With MACE-MPA-0 (machine-learned potential), we obtain for trigonal Ba5Ta3NbO15 (#156) a compression modulus of 114 GPa.
Calculations on tetragonal HfTi3Cr2Ir2 (#107) with MACE-MPA-0 (machine-learned potential) yield a compression modulus of 178 GPa.
Calculations on Fe6GeGa (P-6m2) with SevenNet-0 (machine-learned potential) yield a compression modulus of 112 GPa.
Calculations on trigonal Ag2Cu3Al2 (#156) with PET-OMat-S (machine-learned potential) yield a compression modulus of 107 GPa.
With rVV10, we obtain for triclinic Ni2Nb4S8Te3Se (#1) a compression modulus of 39 GPa.
With r²SCAN, we obtain for orthorhombic Mg2SeS (#42) a compression modulus of 40 GPa.
With PBEsol, we obtain for W4Mo4Cr (Fmmm) a compression modulus of 297 GPa.
With MACE-MPA-0 (machine-learned potential), we obtain for orthorhombic HfTiPt3Ni3 (#69) a compression modulus of 220 GPa.
Calculations on NaRaAgAs2 (F222) with PBEsol yield a compression modulus of 47 GPa.
With EAM (force field), we obtain for hexagonal ZrTiPd6 (#194) a compression modulus of 149 GPa.
Calculations on trigonal Sb4TeSe3Br4 (#156) with HSE06+D3 yield a compression modulus of 16 GPa.
With MACE-MPA-0 (machine-learned potential), we obtain for hexagonal ZrTi2N3 (#190) a compression modulus of 243 GPa.
Calculations on orthorhombic Hf2SnSiO8 (#44) with SevenNet-l3i5 (machine-learned potential) yield a compression modulus of 202 GPa.
Calculations on tetragonal LaBiO2Te (#107) with MACE-MPA-0 (machine-learned potential) yield a compression modulus of 75 GPa.
With SevenNet-0+D3(BJ) (machine-learned potential), we obtain for KGeF2Cl (P21/m) a compression modulus of 14 GPa.
Calculations on rhombohedral Ba2AgO2F (#166) with HSE06 yield a compression modulus of 48 GPa.